Calculated properties

[Zn(HO2)(OH)(H2O)3](aq), distorted trigonal bipyramidal, singlet, ligand bound by 1 O, protonated at O; ligand, in any protonation state: peroxide by B3LYP-D4/C-PCM with no outer waters → bond length from Zn to the ligand's O 1.978 Å, bond length from Zn to hydroxide 1.915 Å, shortest bond length from Zn to water 2.143 Å, longest bond length from Zn to water 2.252 Å